Calculated properties

- interstitial O in amorphous In-Zn-O with an In/Zn atomic ratio of 2/1, at a site where it rests at charge 0 as a peroxide ion, with O bonded to In at 2.26 Å, In at 2.31 Å, In at 2.34 Å, and O bonded to In at 2.22 Å, In at 2.33 Å, Zn at 2.47 Å: DD-PBE0 (remark: a learned potential made the glass; not checked against measurements, and a related check on crystals missed; one site in one model) transition level ε(0/2−) measured down from the CBM 0.91 eV, transition level ε(0/2−) measured from the VBM 1.71 eV
- the reaction Ru(PhEt)(chd)* + O* → Ru(PhEt)* + cyclo[CH(O)CH2CH2CHCHCH]* on Ru(0001), PhEt: ethylbenzene, chd: 1,3-cyclohexadiene: RPBE//rev-vdW-DF2 (remark: the path may rise further; only an estimate, as no saddle converged) reaction barrier referenced to the separately adsorbed reactants 1.30 eV
- polar orthorhombic (Pca21) ZrO2 with Bi on 6.25% of the cation sites and compensating vacancies on 1.56% of the O sites, stress-free, one quasi-random Zr30Bi2O63 cell: DFT (PBEsol) ε_r^S (static, mean) 27.4, clamped static relative permittivity along a (long axis) 23.6, clamped static relative permittivity along b 29.1, low-frequency dielectric constant along [001], the polar axis, at constant strain 29.4
- gas-phase reaction Zn(NCO)2 → Zn(NCO) + NCO: a collision-limit estimate on ωB97M-V//PBE0-D3(BJ) (remark: not checked against measurements) log10 of the upper limit to the high-pressure-limit rate constant (s⁻¹) at 200 °C -28.5, log10 of the upper limit to the high-pressure-limit rate constant (s⁻¹) at 300 °C -20.3, log10 of the upper limit to the high-pressure-limit rate constant (s⁻¹) at 400 °C -14.5
- CF2 adsorbed on the clean α-Al2O3(0001) surface, coverage 0.73 per nm², reacted: split into CF (on Al and O) and F (on Al), 1 C-F bond opened: ωB97M-V//r2SCAN+rVV10 (remark: not checked against measurements; other products may be lower) reaction energy for chemisorption from the gas, with reaction at the surface (negative = exothermic) -2.42 eV
- non-polar orthorhombic (Pbcn) HfO2 with Al on 12.5% of the cation sites and compensating vacancies on 3.12% of the O sites, with the dopants filling adjacent cation planes in turn, normal to the polar phase's b axis, Hf28Al4O62 supercell, zero stress: HSE06 on r2SCAN+rVV10 geometries (remark: not checked against measurements) highest occupied level relative to that of the polar Pca2_1 phase, aligned at the anions -0.23 eV, conduction-band offset relative to the polar Pca21 phase (anion-aligned) -0.12 eV
- gaseous Co(acac), name: (acetylacetonato)cobalt: binary-encounter-Bethe (BEB) theory on Hartree-Fock orbitals with an ωB97M-V threshold (remark: not checked against measurements; Hartree-Fock's electronic state may differ from DFT's) rate coefficient for ionization by electron impact (Maxwell–Boltzmann distribution, k_BT_e = 2 eV) 1e-15 m³/s, rate coefficient for ionization by electron impact (Maxwell–Boltzmann distribution, k_BT_e = 3 eV) 4.9e-15 m³/s, rate coefficient for ionization by electron impact (Maxwell–Boltzmann distribution, k_BT_e = 5 eV) 2.3e-14 m³/s, rate coefficient for ionization by electron impact (Maxwell–Boltzmann distribution, k_BT_e = 10 eV) 1.1e-13 m³/s
- face-centered cubic Pt, Sc at a substitutional site (ScPt): RPBE (remark: the same calculation in PBEsol missed its lab check) trace of the relaxation volume tensor 2.3 Å3, strain derivative of the formation energy under tensile biaxial strain in the (111) plane -25 meV/%, strain derivative of the defect formation energy under uniaxial tension along [100] -6 meV/%
- an isolated pair of neutral Tl and Bi atoms, lowest electronic state found: scalar-relativistic r2SCAN E(HOMO) at a distance of 1 Å -2.32 eV, E(HOMO) at a distance of 1.1 Å -4.29 eV, E(HOMO) at a distance of 1.2 Å -6.14 eV, E(HOMO) at a distance of 1.3 Å -6.69 eV, E(HOMO) at a distance of 1.4 Å -6.29 eV, E(HOMO) at a distance of 1.5 Å -6.01 eV
- NiAl [Pm-3m, no. 221], Ga_Al at the (112) APB, R = 1/2[11-1]: r2SCAN meta-GGA (remark: not checked against measurements) ΔE_seg (site adjacent to the fault plane, nearest position, negative = segregation favored) -0.130 eV
- 4H-SiC, F-for-C substitution (FC), k configuration on the C sublattice, M(q = +2) = 1 μ_B, M(q = +1) = 0 μ_B: DD-r2SCAN (remark: one charge is never the lowest (negative U)) transition level ε(2+/1+) measured from the VBM 1.18 eV, transition level ε(2+/1+) measured down from the CBM 2.33 eV
- zinc-blende GeSi, B-for-Si substitution (BSi), ordered structure, -1 charge state, defect concentration 1×10²⁰ cm⁻³, electron-phonon scattering neglected: HSE06 (partly with r2SCAN force constants) + T-matrix and Boltzmann transport (remark: the same calculation in r2SCAN missed its lab check on dopants that give free carriers; the real, disordered material conducts heat much less well) average phonon-defect relaxation rate 1/τ at 0.5 THz, mass mismatch only 0.00053 ns⁻¹, average phonon-defect relaxation rate 1/τ at 1 THz, mass mismatch only 0.0087 ns⁻¹, average phonon-defect relaxation rate 1/τ at 1.5 THz, mass mismatch only 0.047 ns⁻¹, average phonon-defect relaxation rate 1/τ at 2 THz, mass mismatch only 0.18 ns⁻¹, average phonon-defect relaxation rate 1/τ at 3 THz, mass mismatch only 2.0 ns⁻¹, average phonon-defect relaxation rate 1/τ at 4 THz, mass mismatch only 3.4 ns⁻¹
- Si(111), with one F on each top Si atom, etch step (*Si)SiF3 + F2(g) → *SiF + SiF4(g) (F2 breaking the last Si-Si back bond; once the site has reacted with 2 F2), 1.15 nm² cell: r2SCAN+rVV10 (remark: not checked against measurements; an adsorbed atom starts beneath the surface; other bonds change too; the product probably lies well above its usual form) overall reaction energy, separated reactants to separated products -6.89 eV
- gas-phase dissociation FeCpCl(CO) → FeCl(CO) + Cp: r2SCAN-D4//ωB97X-D3(BJ) (remark: not checked against measurements; a ground state's spin is unsure) bond dissociation energy at 0 K 2.65 eV
- B4 ZnO, N at an interstitial site (N_{i}), charge state +3: r2SCAN meta-GGA (remark: such values missed their lab check, which had only other elements; metastable, as the same atoms form a lower defect) mean Zn 2p BE shift vs. defect-free bulk in the initial-state approximation (2 atoms 2.6 Å from the defect centre, lower-valued of 2 groups at this distance) 1.78 eV, initial-state Zn 2p core-level shift (CLS, binding-energy scale) from pristine bulk for one atom in the shell 2.6 Å from the defect center, higher in value of the shell's 2 site classes 2.64 eV, Zn 2p binding energy shift relative to defect-free bulk in the initial-state approximation (single atom 2.7 Å from the defect centre) 0.98 eV, initial-state Zn 2p BE shift vs. the perfect crystal (avg. of 2 atoms, 2.8 Å from defect center) 1.96 eV, Zn 2p binding energy shift relative to defect-free bulk in the initial-state approximation (single atom 3.6 Å from the defect centre) 0.97 eV, initial-state Zn 2p BE shift vs. the perfect crystal (avg. of 2 atoms, 4.1 Å from defect center) 2.00 eV
- Al(CH3CH(CH2)CH3)Cl2 adsorbed on Al/Rh-terminated RhAl(110): optB88-vdW//rev-vdW-DF2 (remark: the same calculation in rev-vdW-DF2 missed its lab check) chemisorption or physisorption energy (negative if bound) -2.09 eV, formation energy relative to Al(s), CH4(g), HCl(g) and H2(g) -1.96 eV
- low-cristobalite SiO2(101) carrying 4.9 single silanol (≡Si–OH) sites per nm², etch step (*O)2SiF2 + H2S(g) → (*O)SiF2(SH) + *OH (H2S breaking the Si-O back bond; once the site has reacted with 1 HF), cell area 1.63 nm²: HSE06-D3(BJ)//r2SCAN+rVV10 (remark: r2SCAN+rVV10 missed its lab check on barriers; a higher saddle may lie on the way) activation barrier relative to the adsorbed reactants 1.80 eV, TS energy relative to isolated reactants 1.30 eV, activation energy of the reverse reaction 0.89 eV
- NbF2(a) + H(a) → NbF(a) + HF(a) on NbSi2(10-12) (Si-terminated): rev-vdW-DF2 (remark: this method missed its lab check; the surface itself rearranges; the saddle is only one stage's, and another may be higher; DFT didn't follow the whole path; the saddle is mainly another motion than the bond's breaking) reaction barrier referenced to the separately adsorbed reactants 1.39 eV
- ScRhGe [P-62m], r2SCAN structure: PBEsol + Boltzmann transport with a constant mean free path (remark: not checked against measurements) transverse orbital magnetoresistance ratio averaged over three axes for field times mean free path of 100 T nm 2.9 %, transverse orbital magnetoresistance ratio averaged over three axes for field times mean free path of 1000 T nm 79 %, longitudinal orbital magnetoresistance Δρ/ρ at Bℓ = 100 T nm, averaged over three axes 1.7 %, longitudinal orbital magnetoresistance Δρ/ρ at Bℓ = 1000 T nm, averaged over three axes 30 %
- baddeleyite-type HfO2, Cr-for-Hf substitution (CrHf), charge -1, spin 3/2, about C1 symmetry, nucleus: Cr with 6 O at 1.92 to 2.23 Å, part of the defect and with the most spin: PBEsol on HSE06 geometries (remark: transition-metal guests' couplings missed their lab check; the orbital term is left out, and may be large) ⁵³Cr isotropic hyperfine parameter a 28.6 MHz, anisotropic hyperfine constant b of ⁵³Cr (A∥ = a + 2b) -1.30 MHz
- aqueous conversion of [Zn(H2PO4)2(H2O)3] (trigonal bipyramidal, singlet, ligand bound by 2 phosphoryl O, protonated at phosphoryl O ×4) to [Zn(H2PO4)2(H2O)4] (octahedral, singlet, ligand bound by 2 phosphoryl O, protonated at phosphoryl O ×4), balanced by liquid water; ligand, in any protonation state: phosphate: ωB97M-V/SMD//B3LYP-D4 with no outer waters (remark: not checked against measurements) standard Gibbs free energy change at 25 °C 1.5 kJ mol⁻¹
- gaseous SiMe2(NMe2)2, name: bis(dimethylamino)dimethylsilane: ωB97X-D3(BJ) Si–C distance (center to ligand) 1.873 Å, Si–N distance (center to ligand) 1.726 Å, C-Si-C bond angle 108 °, minimum C-Si-N angle 108 °, widest angle at silicon between Si–C and Si–N bonds 113 °, N-Si-N bond angle 106 °
- gaseous WO(NH2), name: amidooxotungsten: CCSD(T)//ωB97X-D3(BJ) (remark: not checked against measurements; a ground state's spin is unsure) adiabatic IP 7.68 eV, adiabatic electron affinity 1.31 eV, vertical detachment energy of the anion 1.33 eV
- Sn_Ga+F near the a-SiO2/a-InGaZnO4 interface (model 2), z = 2.5 Å into amorphous InGaZnO4, with z = 0 at interface 1: HISS (remark: one site in one model; shallow levels aren't counted; includes a wider rearrangement of the stack; its depth differs with its charge) lowest-formation-energy charge state with the Fermi level at the valence band edge of amorphous InGaZnO4 2 e, q at E_F = E_CBM of amorphous InGaZnO4 0.00 e